crystal & system & functional & remark & shortest adsorbate-surface Si-Si bond length [Å] & r$_{max}$(Si–H), adsorbate-internal bonds [Å] & maximum Si–Si bond distance in the adsorbate [Å] \\
\hline
SiH3SiHSiH3 adsorbed on Si-terminated tetragonal MoSi2(112) precovered with 3.6 (Cp) per nm² & A = 1.65 nm² & rev-vdW-DF2 & the layer rearranges into a higher form than its reference, and a lower one may exist; the search may have missed a lower arrangement of the layer & 2.41 & 1.52 & 2.37 \\